Simulation summary

* reactant complex of the gas-phase protolysis Hf(N(CH3)2)4 + CH3CH(CH3)OH → Hf(CH3CH(CH3)O)(N(CH3)2)3 + HN(CH3)2, spin singlet: ωB97X-D3(BJ) entropy at 298 K and 1 bar relative to the separated reactants -192.6 J/(mol K), total Hirshfeld charge on the first reactant's atoms -0.18 e
* reactant complex (RC) for the abstraction GaF3(g) + GeH3(g) → GaF2(g) + GeH3F(g), spin multiplicity 2: ωB97X-D3(BJ) entropy at 298 K and 1 bar relative to the separated reactants -124.8 J/(mol K), Ga-Ge distance (additional bond between the two reactants) 2.72 Å, Ga-Ge Mayer bond order (additional bond between the two reactants) 0.37, total Hirshfeld charge on the first reactant's atoms -0.28 e, net spin population on the first reactant's atoms 0.35